Calculated properties

Task: estimate the r2SCAN+rVV10 result for P4/mmm CoPt(001) with a R-3m Y2C(0001) overlayer.
Answer: work of separation 4.10 J/m^2, minimum atom–atom distance between film and substrate 2.70 Å and Φ(Y2C) − Φ(CoPt) -1.32 eV

Q: What does r2SCAN+rVV10 give for P31c Ge3N4(10-10) on Pm-3m BaSnO3(110)?
A: The work of separation is 1.69 J/m^2, the minimum atom–atom distance between film and substrate is 1.83 Å and the interface dipole Δ is 1.37 eV.

Q: What does r2SCAN+rVV10 give for Fm-3m TmN(100) with an I-42d SiO2(001) overlayer?
A: The work of separation is 3.05 J/m^2, the minimum atom–atom distance between film and substrate is 1.77 Å and the interface dipole Δ is 4.17 eV.

Q: What does r2SCAN+rVV10 give for I4/mcm TlSe(100) with an Ibam Ba2ZnSb2(110) overlayer?
A: The work of separation is 0.978 J/m^2, the minimum atom–atom distance between film and substrate is 2.60 Å and the interface dipole Δ is -2.39 eV.